Calculated properties

| formula | space group | system | functional | result |
|---|---|---|---|---|
| β1-AlCu3 | - | +0.75% uniaxial strain along [111] | r2SCAN+D3(BJ) | volume 11.9 Å³/atom |
| rhombohedral NiSi2Y | R-3m | - | LDA | formation energy -0.87 eV/atom |